First-principles data

Task: estimate the DFT-PBEsol result for a neutral Ag self-interstitial (Ag$_{i}$) in Ag1 Bi4 Pd3 Sr2 (P$\bar{4}$m2) (30-atom supercell).
Answer: density of states within about 0.4 eV of the Fermi energy 0.407 states/eV per atom

Q: What does DFT-PBEsol give for a (010) slab of Al5 Co6 Ga1 (Cmmm) (slab thickness = 12.0 Å)?
A: The work function φ is 4.95 eV.